crystal  theory  remark  migration barrier of the Nb vacancy (along [1-10]) [eV]  migration barrier of the Nb vacancy (along [11-2]) [eV]  migration barrier of the Nb self-interstitial (along [1-10]) [eV]  migration barrier of the Nb self-interstitial (along [11-2]) [eV]
Nb self-diffusion along the Σ3 (111)[1-10] symmetric tilt grain boundary in bcc Nb  RPBE  the same calculation in r2SCAN missed its lab check; the interface's composition is only metastable; a lower structure of the clean boundary exists  0.23  0.23  1.08  1.08